First-principles data

We ran r2SCAN ΔSCF on r2SCAN+rVV10 geometries on a surface Zr atom (bonded to 6 O, and to Cl of the adsorbate; 1.3 Å below the adsorbate-free surface's top heavy atom) beside the adsorbed product of the step O-H* + AlMe2Cl → O-AlMeCl* + CH4 on hydroxylated monoclinic ZrO2(-111), with 4.5 bridging OH per nm² (coverage 0.75 per nm²) (remark: its lab check passed, but had no case like this; the product may have lower forms; less sure for a transition metal in a compound) and found that its ΔBE(Zr 3d5/2) vs. the substrate peak is 0.41 eV, its ΔBE_initial(Zr 3d5/2) vs. substrate peak is 0.35 eV and its final-state contribution to the Zr 3d5/2 core-level shift relative to the substrate peak is 0.06 eV.